First-principles data

At the PBEsol at r²SCAN's lattice level, the N–C complex (Nᵢ–C_{Si}) in diamond cubic Si (space group Fd-3m) (charge +1, Cs symmetry) shows a shortest defect bond length d_N-Si from a single-k-point calculation in the 64-site supercell of 1.711 Å and a shortest defect bond length d_C-Si from a single-k-point calculation in the 64-site supercell of 1.878 Å.